Computed values

According to r2SCAN meta-GGA, Rh$_5$PdIn$_6$ (Cmmm, orthorhombic) (remark: elastically unstable) has a density of 10.9 g/cm3. According to r2SCAN meta-GGA, Sr2MgRuO6 (C2/m) has a density of 5.44 g/cm3.